## an O vacancy with added 2 H near the interface of amorphous Hf0.5Zr0.5O2 on amorphous SiO2, 1.2 Å into the amorphous Hf0.5Zr0.5O2 from interface 1
r²SCAN results
remark: one site in one model; not checked against measurements
EB (bound if positive) relative to 2 separate interstitial H atoms at 4.5 Å in a-Hf₀.₅Zr₀.₅O₂, for EF = E_CBM(a-Hf₀.₅Zr₀.₅O₂): -3.28 eV